DFT results

* triclinic Ni2Rh13 in P-1: r²SCAN maximum on-site magnetic moment 1.03 μB, μ_0M 0.68 T, modulus of the electron spin polarization P(E_F) 10 %, magnetic energy difference ΔE = E_other − E_FM (lowest-energy other order) 6 meV per magnetic atom
* (331)-oriented cubic La2Pd2O7 surface in Fd-3m: r2SCAN+rVV10 (remark: may be polar) γ_surf 1.50 J/m^2
* rhombohedral Nd5Se2S2 in R-3m: r²SCAN elastic shear modulus 27 GPa, elastic modulus 72 GPa
* (0001)-oriented rhombohedral ThNF surface in R-3m: r²SCAN valence band maximum below the vacuum level 4.21 eV